First-principles data

Calculations on Sn substituting for W at the (112)[1-10] symmetric tilt grain boundary in C11b WSi2 (one solute atom per 0.82 nm²) with GGA-PBEsol (remark: not checked against measurements) yield a lowest segregation energy, referenced to a substitutional site in bulk WSi$_{2}$ (negative values favour segregation) of -2.47 eV.